At the WC level, As5 La1 Sb1 Y5 (P1) (remark: doubtful: it includes the strain energy of another functional's geometry) shows an energy of mixing ΔE_mix (reference states: LaY5Sb6 and LaY5As6, both in space group C2/m) of 14.75 meV atom⁻¹.